{"compound": "Ti2RuNi2Al5", "space_group": "P4/mmm", "system": "Si substituting for Al (13-fold site), 1 in 20", "method": "HSE06 hybrid DFT", "mean density of states in a window of roughly ±0.4 eV centred on EF [states/eV per atom]": 0.390}
{"compound": "Pt3Al", "space_group": "Pm-3m", "system": "Li_Pt, substitution level 1/24", "method": "DFT (PBEsol)", "mean density of states in a window of roughly ±0.4 eV centred on EF [states/eV per atom]": 0.553}
{"compound": "Cr4Ga", "space_group": "I4/m", "method": "HSE06 hybrid DFT", "mean density of states in a window of roughly ±0.2 eV centred on EF [states/eV per atom]": 0.478}
{"compound": "Fe3Al", "space_group": "Fm-3m", "system": "Mo_Al, substitution level 1/8", "method": "revTPSS", "remark": "doubtful", "mean density of states in a window of roughly ±0.4 eV centred on EF [states/eV per atom]": 0.912, "DOS spin polarization near EF [%]": -38.61, "total spin magnetic moment of the cell [Bohr magnetons]": 49.81, "maximum atom-resolved spin moment [Bohr magnetons]": 2.507}